Computed values

* isolated Hf adatom on the bare AlN(10-10) surface: transition-state theory on rev-vdW-DF2 with r2SCAN+rVV10's prefactor (remark: the same calculation in r2SCAN+rVV10 missed its lab check on barriers; the adatom is metastable, as it's lower once it enters or rearranges the surface) Γ_hop per path in the second easiest direction at 25 °C 7.2e-42 s⁻¹, Γ_hop per path in the second easiest direction at 100 °C 6.1e-31 s⁻¹, Γ_hop per path in the second easiest direction at 250 °C 1.8e-18 s⁻¹, Γ_hop per path in the second easiest direction at 400 °C 1.4e-11 s⁻¹
* a single Ti adatom on Mo(211): transition-state theory on PBEsol with r2SCAN+rVV10's prefactor (remark: the same calculation in r2SCAN+rVV10 missed its lab check on barriers) Γ_hop per path in the second easiest direction at 25 °C 1.1e-25 s⁻¹, Γ_hop per path in the second easiest direction at 100 °C 4.1e-18 s⁻¹, Γ_hop per path in the second easiest direction at 250 °C 1.8e-09 s⁻¹, Γ_hop per path in the second easiest direction at 400 °C 0.00011 s⁻¹
* isolated N adatom on clean anatase TiO2(101): transition-state theory on r2SCAN+rVV10 (remark: this method missed its lab check on barriers; it may desorb before it hops) Γ_hop per path in the second easiest direction at 25 °C 1.9e-31 s⁻¹, Γ_hop per path in the second easiest direction at 100 °C 1.3e-22 s⁻¹, Γ_hop per path in the second easiest direction at 250 °C 1.8e-12 s⁻¹, Γ_hop per path in the second easiest direction at 400 °C 7.3e-07 s⁻¹
* a single In adatom on Si(100)-(2×1), with one OH and one H on each dimer, and every OH on the same side of the row: transition-state theory on r2SCAN+rVV10 (remark: this method missed its lab check on barriers; the search for paths was incomplete; may depend on the cell and k-mesh) Γ_hop per path in the second easiest direction at 25 °C 26 s⁻¹, Γ_hop per path in the second easiest direction at 100 °C 3700 s⁻¹, Γ_hop per path in the second easiest direction at 250 °C 1e+06 s⁻¹, Γ_hop per path in the second easiest direction at 400 °C 2.3e+07 s⁻¹